Calculated properties

Calculations on MoI4(ads) on Zn-precovered Mo(110) with an Zn areal density of 14.3 × 10^14 cm⁻² (slab area 1.12 × 10⁻¹⁴ cm² per cell) with rev-vdW-DF2 yield a shortest adsorbate-to-substrate Mo–Zn bond distance of 2.62 Å, a shortest adsorbate-to-substrate I–Zn bond distance of 2.84 Å and a maximum Mo–I bond distance in the adsorbate of 2.85 Å.